DFT results

Compound, Symmetry, Theory, Remark, C12 [GPa]
cubic Ru, #225, DFT (PBEsol), doubtful, 253.7